First-principles data

MgO, Li_Mg–Sc_Mg, charge 0, atom: Sc with 6 O at 2.06 to 2.15 Å, part of the defect | r²SCAN ΔSCF (remark: such values missed their lab check, which had only other elements) | Sc 2p core-level shift with respect to Sc_Mg in the +1 charge state -0.48 eV | initial-state Sc 2p binding-energy shift with respect to the Sc_Mg defect with charge +1 -0.48 eV | final-state contribution to the Sc 2p core-level shift relative to Sc on the Mg site in charge state +1 0.00 eV